Within DFT-r2SCAN, LaMg5 [P6/mmm, no. 191] is found to have an elastic constant (C11) of 68.0 GPa, an elastic constant (C12) of 24.9 GPa, an elastic constant (C13) of 20.5 GPa, an elastic constant (C33) of 81.9 GPa and an elastic constant (C44) of 31.9 GPa.